aluminum nitride (P63mc, hexagonal), WZ, isotropic in-plane tensile strain in (0001), out-of-plane σzz = 0 by RPBE (remark: not checked against measurements) => theoretical strength σth under biaxial loading (first maximum of true stress vs. strain) 23.3 GPa, biaxial engineering strain ε_peak corresponding to the peak stress 8 %
C (Fd-3m), in biaxial tension in (110), equal strains in the plane, free along its normal by PBEsol (remark: not checked against measurements) => theoretical strength σth under biaxial loading (first maximum of true stress vs. strain) 93.7 GPa, biaxial engineering strain ε_peak corresponding to the peak stress 16 %
tungsten disilicide (I4/mmm, tetragonal), C11b, (001) biaxial tension, in-plane ε1 = ε2, out-of-plane σ3 = 0 by RPBE (remark: not checked against measurements; in r2SCAN an instability sets in before the peak) => theoretical strength σth under biaxial loading (first maximum of true stress vs. strain) 34.9 GPa, biaxial engineering strain ε_peak corresponding to the peak stress 16 %
silica (P3121, trigonal), alpha-quartz lattice, isotropic in-plane tensile strain on (0001), stress-free in the perpendicular direction by PBEsol (remark: not checked against measurements; in r2SCAN an instability sets in before the peak; the crystal gives way abruptly) => theoretical strength σth under biaxial loading (first maximum of true stress vs. strain) 52.3 GPa, biaxial engineering strain ε_peak corresponding to the peak stress 39 %
hafnium oxide (P21/c, monoclinic), monoclinic baddeleyite, a < b < c, β = 100°, under (100) biaxial tension with equal in-plane strains and zero out-of-plane normal stress by PBEsol (remark: not checked against measurements; the functionals may not fail in the same way) => theoretical strength σth under biaxial loading (first maximum of true stress vs. strain) 15.4 GPa, biaxial engineering strain ε_peak corresponding to the peak stress 5 %
ruthenium aluminide (Pm-3m, cubic), stretched equally in all directions within (111), thickness unconstrained by RPBE (remark: not checked against measurements; in r2SCAN an instability sets in before the peak) => theoretical strength σth under biaxial loading (first maximum of true stress vs. strain) 31.8 GPa, biaxial engineering strain ε_peak corresponding to the peak stress 18 %
tantalum nitride (P-6m2, hexagonal), WC-type, equibiaxial tensile strain in the (10-10) plane, relaxed along the plane normal by r2SCAN (remark: not checked against measurements) => theoretical strength σth under biaxial loading (first maximum of true stress vs. strain) 58.2 GPa, biaxial engineering strain ε_peak corresponding to the peak stress 16 %, ratio of theoretical strength to biaxial modulus (σth/M) 0.071
gallium oxide (C2/m, monoclinic), β-gallia type, b < c < a setting, β = 104°, biaxially strained with εxx = εyy ≥ 0 and σzz = 0, z normal to (010) by PBEsol (remark: not checked against measurements; in r2SCAN an instability sets in before the peak) => theoretical strength σth under biaxial loading (first maximum of true stress vs. strain) 22.0 GPa, biaxial engineering strain ε_peak corresponding to the peak stress 9.5 %
tantalum (Im-3m, cubic), stretched equally in all directions within (100), thickness unconstrained by r2SCAN (remark: not checked against measurements; the functionals may not fail in the same way) => theoretical strength σth under biaxial loading (first maximum of true stress vs. strain) 6.43 GPa, biaxial engineering strain ε_peak corresponding to the peak stress 3.5 %, ratio of theoretical strength to biaxial modulus (σth/M) 0.028
indium phosphide (F-43m, cubic), stretched equally in all directions within (100), thickness unconstrained by PBEsol (remark: not checked against measurements) => theoretical strength σth under biaxial loading (first maximum of true stress vs. strain) 8.72 GPa, biaxial engineering strain ε_peak corresponding to the peak stress 18 %
silicon carbide (P63mc, hexagonal), 4H, biaxial tension, εxx = εyy, σzz = 0, z ⊥ (10-10) by HSE06 on r2SCAN geometries (remark: not checked against measurements; in r2SCAN an instability sets in before the peak) => ideal strength under biaxial loading estimated at the strain where the r2SCAN stress–strain curve peaks 49.3 GPa
copper (Fm-3m, cubic), stretched equally in all directions within (100), thickness unconstrained by PBEsol (remark: not checked against measurements) => theoretical strength σth under biaxial loading (first maximum of true stress vs. strain) 3.73 GPa, biaxial engineering strain ε_peak corresponding to the peak stress 5 %